According to rev-vdW-DF2, the reaction BH3* → BH2* + H* on Ir(111) precovered with 1.9 acac per nm² (1.61 nm² cell, acac: acetylacetonate) (remark: the saddle is mainly another motion than the bond's breaking; further bonds break past the saddle) has a length of the breaking B-H bond in the transition state of 1.37 Å, a ν_imag of the transition state (magnitude, slab frozen) of 356 cm^-1, a q_Bader(ads) at the TS of -0.02 e and a ZPE correction to the forward barrier of -0.02 eV.